compound	space group	case	theory	remark	result
w-ZnO:Mg with Mg at 33.3% of cation sites	-	(0001) film, +3% biaxial strain, one Zn32Mg16O48 SQS, single-domain	r2SCAN	not checked against measurements	elastic stiffness coefficient c11 (Voigt notation) 195 GPa; elastic stiffness coefficient c12 (Voigt notation) 106 GPa; elastic stiffness coefficient c13 (Voigt notation) 102 GPa; elastic stiffness coefficient c33 (Voigt notation) 121 GPa; elastic stiffness coefficient c44 (Voigt notation) 53 GPa
ZrSi2	Cmcm, No. 63	stoichiometric composition	r2SCAN + transition-state theory with r2SCAN vibrations	this method missed its lab check on diffusion in compounds; a lower path may exist	Arrhenius activation energy of the b-axis net-transport diffusion coefficient (not the tracer one) of Zr at 300 °C 6.89 eV; log₁₀ of the b-axis Zr diffusivity for net mass transport (not the tracer diffusivity) in cm²/s at 100 °C -91.5; log₁₀ of the b-axis Zr diffusivity for net mass transport (not the tracer diffusivity) in cm²/s at 300 °C -59.0; log₁₀ of the b-axis Zr diffusivity for net mass transport (not the tracer diffusivity) in cm²/s at 400 °C -50.0; pre-exponential factor of the net-transport (non-tracer) diffusion coefficient of Zr along the b axis 40 cm²/s; activation volume ΔV* of the net-transport diffusion coefficient of Zr along b (not the tracer coefficient) 1.03 atomic volumes
4H-SiC	P63mc	Nb on Si's site, on the quasi-cubic site of Si, net spin 1 μB at charge 0 and 2 μB at charge -1	HSE06	such values missed their lab check	relaxation energy in charge state 0, from the equilibrium geometry of charge state -1 0.37 eV; S_HR in charge state 0, from the geometry of charge state -1 8.9; ħΩ (charge 0, 0/-1 configuration coordinate) 34 meV; relaxation energy in charge state -1, from the equilibrium geometry of charge state 0 0.34 eV; S_HR in charge state -1, from the geometry of charge state 0 8.4; ħΩ (charge -1, 0/-1 configuration coordinate) 33 meV
ZB GaAs	-	Y incorporated on the Ga sublattice (Y_Ga), growth conditions chosen to minimise the dopant's formation energy, chemical potentials of -3.64 eV (Y) and -0.9 eV (Ga) referenced to the elements	r2SCAN with HSE06 band edges	the defect may not keep this charge in a larger cell; not checked against measurements	formation energy at the VBM for charge state +1 2.52 eV
the gas-phase reaction Al(CH2CHCH2)(C2H5)2 → Al(CH2CHCH2)(C2H5) + C2H5	-	-	ωB97M(2)//PBE0-D3(BJ)	not checked against measurements	ΔH_298K of reaction 314.8 kJ/mol
pair of neutral He and Nb atoms in vacuum	-	lowest-lying state found, central collision (b = 0), energy in the centre-of-mass frame	scalar-relativistic LDA	not checked against measurements	distance of closest approach at 1 eV 1.522 angstrom; distance of closest approach at 3 eV 1.359 angstrom; distance of closest approach at 10 eV 1.135 angstrom; distance of closest approach at 30 eV 0.895 angstrom; distance of closest approach at 100 eV 0.637 angstrom; distance of closest approach at 300 eV 0.4414 angstrom
elementary step *SiOC(CF3)(CHC(CF3)(O)) → *hfac + *Si over Rh(211)	-	hfac: hexafluoroacetylacetonate	harmonic transition-state theory on r2SCAN+rVV10//rev-vdW-DF2	the same calculation in rev-vdW-DF2 missed its lab check on barriers; the barrier may be too low, as DFT didn't follow the whole path; the slab's lower magnetic state isn't used	log10 of the forward rate constant in s⁻¹ at 200 °C 0.0; log10 of the forward rate constant in s⁻¹ at 300 °C 2.2; log10 of the forward rate constant in s⁻¹ at 400 °C 3.7; log10 of the reverse rate coefficient in s⁻¹ per surface site at 300 °C, for unit coverages of the reacting species 4.7
β-Si3N4	P6_3/m, No. 176	P incorporated on the Si sublattice (P_Si), direction-averaged, q = +1, n_def = 1e20 cm⁻³, carrier-phonon scattering not included	PBEsol (partly with r2SCAN force constants) + T-matrix and Boltzmann transport	the same calculation in r2SCAN missed its lab check on dopants that give free carriers; the defect's scattering is probably a little low; this method makes the pure crystal's conductivity far too high	defect-induced thermal resistivity at 300 K 0.54 m K/kW
t-phase (P42/nmc) ZrO2 with 12.5% Si substitution on the cation sublattice in a clustered, adjacent-site configuration	-	Zr28Si4O64 cell at its equilibrium lattice parameters	PBEsol	the same calculation in r2SCAN+rVV10 missed its lab check; the tetragonal cell is distorted, and is tetragonal only on average	mean static relative permittivity at constant strain 36.2; minimum principal static dielectric constant (clamped, constant strain) 22.2; intermediate principal component of the static permittivity tensor (clamped) 36.9; largest principal static dielectric constant at fixed strain 49.5
gas-phase dissociative ionization e⁻ + Hf(OiPr)3 → Hf(OiPr)2 + OiPr⁺ (rearranged) + 2 e⁻	-	-	r2SCAN-D4//ωB97X-D3(BJ)	not checked against measurements	thermochemical threshold at 0 K 10.95 eV
gas-phase dissociative ionization e⁻ + B(iPr)Cl2 → B(iPr)Cl + Cl⁺ + 2 e⁻	-	-	B2GP-PLYP-D3(BJ)//ωB97X-D3(BJ)	not checked against measurements	thermochemical threshold at 0 K 18.04 eV
ZnInGaO4	R3m	Au on Ga's site, ordered model, neutral	r2SCAN + T-matrix	not checked against measurements; the real, disordered material conducts heat much less well	frequency of resonant phonon scattering 1.7 THz
PtHg2	P4/mmm	r2SCAN structure	HSE06	the lattice has imaginary phonons at 295 K in one or more functionals	product of bulk resistivity and electron mean free path for current along a, with constant mean free path 11.9 ×10⁻¹⁶ Ω m²; c-axis ρ₀λ figure of merit in the constant-mean-free-path approximation 18.2 ×10⁻¹⁶ Ω m²; resistivity scaling figure of merit ρλ (constant-λ approximation, from orientation-averaged σ) 13.5 ×10⁻¹⁶ Ω m²
TiN(100) (clean surface)	-	bis(ethylcyclopentadienyl)ruthenium adsorbed on a full inhibitor layer of 1,2,4-triazole (bound by triazole → C2H2N3* + ½ H2; 5.6 per nm²), 1.78 nm² of surface per supercell	transition-state theory on r2SCAN+rVV10	not checked against measurements; with estimated vibrations	Arrhenius desorption activation energy of the intact molecule at 250 °C 0.89 eV; log10(ν_des / s⁻¹) for desorption of the intact molecule at 250 °C 18.2; common logarithm of k_des in s⁻¹ for the molecularly adsorbed species leaving intact at 150 °C 7.6; common logarithm of k_des in s⁻¹ for the molecularly adsorbed species leaving intact at 250 °C 9.7; common logarithm of k_des in s⁻¹ for the molecularly adsorbed species leaving intact at 350 °C 11.0
gas-phase reaction NH3 + cyclo[NHSiH2NHSiH2] → NH2SiH2NHSiH2NH2	-	second reactant: a molecular model of a silazane ring of two Si; surface modeled: silicon nitride	r2SCAN-D4//ωB97X-D3(BJ)	not checked against measurements; a structure keeps a stray imaginary mode	298 K reaction enthalpy -90.6 kJ/mol
(N,N'-diisopropylacetamidinato)copper dimer adsorbed on α-cristobalite SiO2(101) with 4.9 single silanols per nm²	-	coverage 0.61 per nm², intact	r2SCAN+rVV10	-	shortest H···N hydrogen-bond distance (surface O-H donor) 1.80 angstrom; largest change in Cu-N bond length on adsorption 0.032 angstrom; largest change in C-N bond length on adsorption 0.026 angstrom
Ir5Sn7	I4mm, No. 107	r²SCAN geometry	HSE06	-	ballistic conductance per unit area across the (001) plane 0.161 ×10¹⁵ S/m²; ballistic conductance per unit area across the (100) plane 0.250 ×10¹⁵ S/m²; ballistic conductance per unit area across the (110) plane 0.252 ×10¹⁵ S/m²; ballistic conductance per unit area across the (101) plane 0.203 ×10¹⁵ S/m²; ballistic conductance per unit area across the (111) plane 0.218 ×10¹⁵ S/m²
A-La2O3	-	pair made of a H interstitial and a H interstitial (H_i–H_i), charge -1, spin 1/2, about C2 symmetry, nucleus: La with 7 O at 2.35 to 2.76 Å, 4.81 Å from the atom with the most spin, mean of 2 alike	DD-PBE0 on HSE06 geometries	this charge is never the stable one	spin-up minus spin-down electron count in the atom's Voronoi cell 0.003 electrons
bare Mo(110) surface	-	reaction MoCl5 → MoCl4* + Cl* at a full inhibitor layer of C6H6 (bound by C6H6 → C6H5* + ½ H2; 2.6 per nm²), less one molecule per cell,, 1.54 nm² supercell, gas pressure 10 Pa	transition-state theory on rev-vdW-DF2//r2SCAN+rVV10	not checked against measurements; its electronic state is in doubt; no saddle was found; the products lie above the transition state; with estimated vibrations	log10(forward TOF / s⁻¹) at 400 °C, without the back reaction 4.1
C15 ScIr2	-	r²SCAN geometry	r2SCAN with spin–orbit coupling + Boltzmann transport with a constant mean free path	the same calculation in r2SCAN missed its lab check; the lattice has imaginary phonons at 295 K in one or more functionals; the mean Hall coefficient's sign depends on the scattering that is assumed	normal Hall coefficient at 295 K (low field, negative for n-type conduction) -1.14 ×10⁻¹⁰ m³/C
amorphous HfO2 with 6.7 OH/nm²	-	reaction CH3S* + H* → MeSH at a full inhibitor layer of methanethiol (bound by MeSH + OH* → CH3S* + H2O; 3.3 per nm²), 1.19 nm² of surface per supercell	HSE06-D3(BJ)//r2SCAN+rVV10	r2SCAN+rVV10 missed its lab check on layers' densities and losses; one patch of a glass that a learned potential made	ΔE_rxn to the adsorbed products 0.87 eV; reaction energy including product desorption 2.34 eV; ΔE_des (gaseous product) 1.47 eV
amorphous Ga-Zn oxide (Ga:Zn = 5:1)	-	O atom (bonded to 3 Ga at 1.84 to 1.88 Å) (the lower in coupling of 2 such), defect-free, quenched sample 1	r2SCAN with semicore states	such values missed their lab check; a learned potential made the glass	¹⁷O quadrupolar coupling constant C_Q 5.46 MHz
diamond cubic Si	Fd-3m, No. 227	H substitutional (H_Si), each chemical potential set to the energy per atom of the pure element	HSE06	not checked against measurements	formation energy (E_F = E_g/2) 3.59 eV; most stable charge state with the Fermi level at midgap 0.00 e; formation energy at the VBM for charge state 0 3.59 eV; formation energy at the VBM for charge state -1 4.40 eV; formation energy at the VBM for charge state -2 5.50 eV
amorphous In-Ga oxide (In:Ga = 1:2)	-	O atom (bonded to 3 Ga at 1.82 to 1.96 Å), defect-free, quenched sample 2	HSE06 on r2SCAN geometries	such values missed their lab check; a learned potential made the glass	¹⁷O quadrupolar coupling constant C_Q 6.42 MHz
surface reaction CH3C_ads → CH3_ads + C_ads at the Si-terminated (10-12) surface of TaSi2	-	-	harmonic transition-state theory on r2SCAN+rVV10//rev-vdW-DF2	the same calculation in rev-vdW-DF2 missed its lab check on barriers; the surface itself rearranges	log10 of the forward rate constant in s⁻¹ at 200 °C -8.7; log10 of the forward rate constant in s⁻¹ at 300 °C -4.8; log10 of the forward rate constant in s⁻¹ at 400 °C -2.0; log10 of the reverse rate coefficient in s⁻¹ per surface site at 300 °C, for unit coverages of the reacting species -0.9
uncovered TiN(100) compared with amorphous SiO2 having an OH density of 4.1 nm⁻²	-	initial uptake of W(CO)6 after the inhibitor (dimethylamino)trimethylsilane (100 Pa; a full layer wherever it stays), precursor partial pressure 10 Pa	transition-state theory on r2SCAN+rVV10 (no better than guessing on published processes)	this method missed its lab check on sticking probabilities; first steps on ideal surfaces, not a film's selectivity; one patch of a glass that a learned potential made; the slab has a lower form; this approach missed its lab check on selectivity; uptake on SiO2 is rough	log₁₀ of the uptake selectivity ratio, TiN(100) over SiO2, at 150 °C 25.2
third intermediate in the aqueous cleavage of the Si-N bond of SiF3-NHSiH3 (a cluster model of silicon nitride) by two HF	-	3 further explicit waters, etchant at 1 mol/L, its parts already together, associative path; at this point: adduct	ωB97M-V/SMD//B3LYP-D4	-	Wiberg bond index (WBI) for the Si-N bond to the departing group 0.43; net atomic charge of the silicon centre from intrinsic atomic orbitals 1.99 e; IAO partial charge of the leaving nitrogen atom -0.94 e
O vacancy with 2 added H atoms near the amorphous Al2O3/amorphous InGa3Zn2O8 interface	-	z = 1.1 Å into amorphous InGa3Zn2O8, with z = 0 at interface 1	HSE06	one site in one model; a lower structure may be missing; the passivant doesn't stay bonded at the defect; includes a wider rearrangement of the stack; not checked against measurements	binding energy relative to 2 separated H interstitials 5.5 Å deep in amorphous InGa3Zn2O8 (positive for binding), with the Fermi level at the a-InGa3Zn2O8 VBM -1.38 eV; binding energy (positive if bound) relative to 2 separate atoms of interstitial H 5.5 Å into the amorphous InGa3Zn2O8, Fermi level at mid-gap of amorphous InGa3Zn2O8 -1.38 eV
rhombohedral BaTiO3	-	As incorporated on the Ba sublattice (As_Ba)	r2SCAN with HSE06 band edges	such peaks were too low in GaN	emission peak energy for radiative electron capture in charge state +3 2.23 eV
Ga2O3	C2/m, No. 12	β-Ga2O3-type structure, b < c < a, β = 104°, equibiaxial tensile strain in the (010) plane, relaxed along the plane normal	r2SCAN	not checked against measurements; in r2SCAN an instability sets in before the peak	first-peak true stress of the perfect crystal in biaxial tension 23.0 GPa; biaxial engineering strain ε_peak corresponding to the peak stress 9 %; ideal-strength-to-biaxial-modulus ratio 0.062
N/C49-TiSi2(021) (atomic adlayer, Si-terminated substrate, a < c < b)	-	slab area 1.36 × 10⁻¹⁴ cm² per cell	r2SCAN+rVV10//rev-vdW-DF2	not checked against measurements; the surface itself rearranges; lies above a mixture of thinner and denser layers in rev-vdW-DF2	average formation energy per adsorbate at a coverage of 7.4 nm⁻², relative to gas-phase N2 -1.14 eV; average formation energy per adsorbate at a coverage of 11.1 nm⁻², relative to gas-phase N2 -1.07 eV
Co substituting for Ni at the Σ3 (112)[1-10] symmetric tilt grain boundary in CsCl-type NiAl	-	4.98 solute atoms/nm²	r2SCAN + Landauer transport	this method missed its lab check on pure metals' clean boundaries; the solute hardly binds there; the solute's site lies off the boundary plane; what a magnetic solute adds depends strongly on the functional; the functionals differ on the solute's moment; may not be converged	increase in resistance-area product over the clean boundary 0.299 fΩ m²; area-normalized resistance 0.590 fΩ m²; mean probability of electron backscattering at the interface 38.2 %; area-normalised Landauer conductance, G/A 0.6474 ×10¹⁵ S/m²